Compound	System	Method	Remark	Result
amorphous SiO2 surface with an OH density of 4.1 nm⁻²	reaction O-H* + Ru(EtCp)2 → O-Ru(EtCp)* + EtCpH (Ru(EtCp)2 = bis(ethylcyclopentadienyl)ruthenium) at a full inhibitor layer of trimethoxy(phenyl)silane (bound by SiPh(OMe)3 + H* → SiC8H11O2* + CH4O; 2.1 per nm²), 1.45 nm² supercell, gas pressure 10 Pa	transition-state theory on r2SCAN+rVV10	not checked against measurements; one patch of a glass that a learned potential made; the slab has a lower form; with estimated vibrations	Arrhenius activation energy of the reaction from the adsorbed state (250 °C) 2.80 eV; log10 of the prefactor of the reaction from the adsorbed state in s⁻¹ (250 °C) 11.1; log10 of the rate constant of the reaction from the adsorbed state in s⁻¹ (250 °C) -15.9; log10 of the reverse rate constant in s⁻¹ (250 °C) 4.9; Arrhenius activation energy of desorption of the gaseous product (250 °C) 0.53 eV; log10 of the prefactor of desorption of the gaseous product in s⁻¹ (250 °C) 17.7
amorphous Si3N4 with 4.3 NH2 and 4.3 NH per nm²	reaction N-H* + MoO2(acac)2 → N-MoO2(acac)* + Hacac (MoO2(acac)2 = bis(acetylacetonato)dioxomolybdenum) at a full inhibitor layer of acetic acid (bound by AcOH + NH2* → C2H3O2* + NH3; 4.3 per nm²), 1.16 nm² cell, gas at 10 Pa	transition-state theory on ωB97M-V//r2SCAN+rVV10	not checked against measurements; an unconfirmed saddle; its edge-sharing tetrahedra may be unusually reactive; one patch of a glass that a learned potential made; the slab has a lower form; with estimated vibrations	Arrhenius activation energy of the reaction from the adsorbed state (250 °C) 1.92 eV; log10 of the rate constant of the reaction from the adsorbed state in s⁻¹ (250 °C) -8.1; log10 of the reverse rate constant in s⁻¹ (250 °C) 2.5; log10 of the reaction probability per collision (250 °C) -17.1
amorphous HfO2 surface with an OH density of 6.7 nm⁻²	reaction O-H* + MoCl5 → O-MoCl4* + HCl at a full inhibitor layer of (dimethylamino)trimethylsilane (bound by SiMe3(NMe2) + H* → SiC3H9* + C2H7N; 2.5 per nm²), 1.19 nm² supercell, gas pressure 10 Pa	transition-state theory on optB88-vdW//r2SCAN+rVV10	not checked against measurements; from a constrained structure, not a true saddle; one patch of a glass that a learned potential made; with estimated vibrations	Arrhenius activation energy of the reaction from the adsorbed state (400 °C) 0.64 eV; log10 of the rate constant of the reaction from the adsorbed state in s⁻¹ (400 °C) 5.9; log10 of the reaction probability per collision (400 °C) -4.8
clean tungsten (110) surface	reaction HfCp(NMe2)3 → C11H22HfN3* + H* (by C-H scission; HfCp(NMe2)3 = (cyclopentadienyl)tris(dimethylamido)hafnium) at a full inhibitor layer of aniline (bound by aniline → C6H6N* + ½ H2; 2.0 per nm²), 1.48 nm² supercell, gas pressure 10 Pa	transition-state theory on r2SCAN+rVV10	not checked against measurements; its electronic state is in doubt; with estimated vibrations	Arrhenius activation energy of the reaction from the adsorbed state (250 °C) 0.42 eV; log10 of the prefactor of the reaction from the adsorbed state in s⁻¹ (250 °C) 8.2; log10 of the rate constant of the reaction from the adsorbed state in s⁻¹ (250 °C) 4.2
clean copper (111) surface	reaction RuCp2 → C10H9Ru* + H* (by C-H scission; RuCp2 = bis(cyclopentadienyl)ruthenium) at a full inhibitor layer of ethanol (bound by EtOH → C2H5O* + ½ H2; 4.7 per nm²), less one molecule per cell,, 1.48 nm² supercell, gas pressure 10 Pa	transition-state theory on rev-vdW-DF2//r2SCAN+rVV10	not checked against measurements; an unconfirmed saddle; the inhibitors move aside, over an unknown barrier; with estimated vibrations	Arrhenius activation energy of the reaction from the adsorbed state (250 °C) 1.58 eV; log10 of the rate constant of the reaction from the adsorbed state in s⁻¹ (250 °C) -2.5; log10 of the reverse rate constant in s⁻¹ (250 °C) 4.0; log10 of the reaction probability per collision (250 °C) -15.2
clean molybdenum (110) surface	reaction SiMe3Cl → SiMe3* + Cl* (SiMe3Cl = chlorotrimethylsilane), 1.12 nm² supercell, gas pressure 10 Pa	transition-state theory on optB88-vdW//r2SCAN+rVV10	r2SCAN+rVV10 missed its lab check on sticking probabilities	Arrhenius activation energy of the reaction from the adsorbed state (250 °C) 0.40 eV; log10 of the rate constant of the reaction from the adsorbed state in s⁻¹ (250 °C) 8.2; log10 of the reverse rate constant in s⁻¹ (250 °C) -4.6; log10 of the reaction probability per collision (250 °C) -1.1
clean ruthenium (0001) surface	reaction HfCp(NMe2)3 → C11H22HfN3* + H* (by C-H scission; HfCp(NMe2)3 = (cyclopentadienyl)tris(dimethylamido)hafnium) at a full inhibitor layer of C6H6 (bound by C6H6 → C6H6*; 2.5 per nm²), less one molecule per cell,, 1.57 nm² supercell, gas pressure 10 Pa	transition-state theory on rev-vdW-DF2//r2SCAN+rVV10	not checked against measurements; an unconfirmed saddle; the inhibitors move aside, over an unknown barrier; with estimated vibrations	Arrhenius activation energy of the reaction from the adsorbed state (250 °C) 0.77 eV; log10 of the rate constant of the reaction from the adsorbed state in s⁻¹ (250 °C) 5.7; log10 of the reverse rate constant in s⁻¹ (250 °C) 5.7; log10 of the reaction probability per collision (250 °C) -4.2
amorphous Al2O3 surface with an OH density of 7.2 nm⁻²	reaction O-H* + WCl5 → O-WCl4* + HCl at a full inhibitor layer of acetic acid (bound by AcOH + OH* → C2H3O2* + H2O; 5.4 per nm²), less one molecule per cell,, 1.11 nm² supercell, gas pressure 10 Pa	transition-state theory on optB88-vdW//r2SCAN+rVV10	not checked against measurements; from a constrained structure, not a true saddle; one patch of a glass that a learned potential made; the reference layer relaxed to a lower form; the slab has a lower form; with estimated vibrations	Arrhenius activation energy of the reaction from the adsorbed state (400 °C) 3.04 eV; log10 of the rate constant of the reaction from the adsorbed state in s⁻¹ (400 °C) -8.9; log10 of the reaction probability per collision (400 °C) -15.6